DFT results

We ran HSE06-D3(BJ)//r2SCAN+rVV10 with a ωB97M-V cluster correction on the etch step (*O)3SiF + HF(g) + HF(g) → (*O)2SiF2 + *OH + HF(g) (HF breaking the Si-O back bond, with a second HF as the proton's relay) on a-SiO2 with a free-OH surface coverage of 1.4 groups/nm² (at the Si atom initially bonded to one F (1.58 Å) and three O (1.63, 1.63, 1.65 Å), 1.65 Å bond cleaved, 1.45 nm² surface cell) (remark: not checked against measurements; a lower adsorbed state, with the proton already passed, may exist; one patch of a glass that a learned potential made; one site of one small amorphous model; the surface is metastable, as it has a lower form) and found that its pre-reaction coadsorption energy of the two molecules (negative values indicate binding) is -0.78 eV.